Calculated properties

compound	symmetry	system	method	remark	result
Ti3MoCo2	P4/mmm, tetragonal	(1 0 1) slab, 5.7 Å film	MACE-MPA-0 (machine-learned potential)	-	surface energy 2.45 J/m2
Ca2BiF	P2_1/c, monoclinic	-	PET-MAD-S 1.6+D3(BJ) (machine-learned potential)	-	K0 42 GPa
Sr2Au3Ga4Bi	P-4m2	neutral Ga vacancy (site 1 of 3), 30-atom cell	r2SCAN+D4	-	density of states within about 0.4 eV of the Fermi energy 0.412 states/eV per atom
CsCl-type ruthenium aluminide	-	In incorporated on the Ru sublattice (In_{Ru}), 1 in 16	r2SCAN+rVV10	doubtful: it includes the strain energy of another functional's geometry	energy of substitution 0.94 eV
scheelite-type strontium chromate	-	(0 0 1) slab, 9.2 Å film	r2SCAN+rVV10	-	electron affinity χ 4.57 eV
Cs3OsO4	I4/mmm, tetragonal	neutral Cs vacancy (V_{Cs}) (8-fold site), 32-atom cell, from the pure elements	r2SCAN	doubtful: the cell's symmetry or starting geometry may have kept it from a lower structure	E_f 2.01 eV
HgZn3STe3	P3m1, trigonal	-	PBEsol	-	second-order elastic constant C44 17.21 GPa; Poisson's ratio from the Hill-averaged bulk and shear moduli 0.329; polycrystalline longitudinal sound velocity 3.511 km/s; aggregate shear-wave velocity VS 1.773 km/s; Debye characteristic temperature from elastic data 196.8 K
EuHg	Pm-3m, cubic	neutral Hg vacancy (V_{Hg}), 32-atom cell, Hg-rich	PBEsol	-	E_f 1.64 eV
Li2CdSiSe3Te	Cm	-	HSE12	-	calculated VBM–CBM gap 2.71 eV
TiMnFeCo	F-43m, cubic	(1 1 0) slab, 4.0 Å film	r2SCAN	doubtful	surface energy 2.19 J/m2
Hf2NiSi3	Fmmm, orthorhombic	-	PBEsol	-	density of states within about 0.4 eV of the Fermi energy 0.263 states/eV per atom
Ag4Zn	C2/m, monoclinic	In incorporated on the Zn sublattice (In_{Zn}), 1 in 7	HSE06	-	density of states within about 0.4 eV of the Fermi energy 0.230 states/eV per atom
wolframite-type gallium niobate	-	(0 1 0) slab, 5.6 Å film	HISS+SOC	doubtful: it includes the strain energy of another functional's geometry	surface energy 0.62 J/m2
rubidium hexatitanate	C2/m, monoclinic	-	LDA	-	calculated max. energy gap near EF 2.649 eV; calculated ε(lowest unoccupied) − ε(highest occupied) 2.649 eV
Ba5Sr3Ca2Zn2	Imm2	-	PET-OMat-S (machine-learned potential)	-	aggregate shear-wave velocity VS 1.509 km/s; Debye characteristic temperature from elastic data 137.3 K
Hf4NbCN4	R3m	neutral H interstitial, 30-atom cell, from the pure elements	PET-OMat-S (machine-learned potential)	-	E_f 1.36 eV
CdMn2Br6	-	neutral Cd vacancy in a sheet, 36-atom cell	PBEsol	-	work function Φ 5.91 eV
InGaB2N4	I-42m, tetragonal	neutral Ga on the B site (Ga_{B}), 72-atom cell	HSE06	-	average nearest-neighbor outward relaxation at the defect site 0.296 angstrom; maximum host-atom displacement 0.297 angstrom
K3YCl6	R-3, rhombohedral	neutral Cl interstitial (Cl_{i}), 30-atom cell, from the pure elements	PET-OMat-S (machine-learned potential)	doubtful: the cell, or its vacuum, may be too small for this result	E_f 0.09 eV
Ti4MoCo3	P4/mmm, tetragonal	-	HSE12	-	calculated VBM–CBM gap 0.00 eV
UMn4P2	P4_2/mnm, tetragonal	(0 0 1) slab, 7.1 Å film	PBEsol+SOC	doubtful	magnetization M 0.55 μ_B/atom
Zr2TiNbN4	P-6m2, hexagonal	neutral N vacancy (V_{N}) (7-fold site), 72-atom cell	r2SCAN	-	average nearest-neighbor outward relaxation at the defect site 0.020 angstrom; maximum host-atom displacement 0.158 angstrom
Ta2Nb9	C2/m, monoclinic	(0 0 1) slab, 6.2 Å film	PBEsol	-	density of states within about 0.2 eV of the Fermi energy 1.004 states/eV per atom
MnNi6Ga	P4/mmm, tetragonal	-	PBEsol	-	density of states within about 0.4 eV of the Fermi energy 1.056 states/eV per atom; spin polarisation near the Fermi level 3.68 %; maximum local spin moment 3.006 μ_B
RbHoS2	R-3m, rhombohedral	(11-20) slab, 4.0 Å film	PBEsol	not the ground state	surface energy 0.49 J/m2
Ir4ZnSn7	Amm2, orthorhombic	middle pair	r2SCAN	-	minimum distance between the two zinc atoms 4.457 angstrom
zirconium monosulfide	-	(100)-oriented film, about 9 Å thick, with O for the outermost S	r2SCAN	-	density of states within about 0.2 eV of the Fermi energy 0.577 states/eV per atom
ScCoP	Pnma, orthorhombic	(0 1 0) slab, 9.3 Å film	r2SCAN	-	surface energy 2.16 J/m2
YAgS2	-	(001)-oriented film, about 12 Å thick (on the ordered crystal's own axes)	HISS	-	calculated VBM–CBM gap 3.20 eV
rhombohedral neodymium oxyfluoride	-	-	optB86b-vdW+U	-	magnetization M 1.00 μ_B/atom
CsK2Cl3	Immm, orthorhombic	-	HSE06	-	V/N 36.0 Å³/atom
LiVF4	Cmmm, orthorhombic	(0 1 0) slab, 10.0 Å film	SevenNet-l3i5 (machine-learned potential)	-	surface energy 0.10 J/m2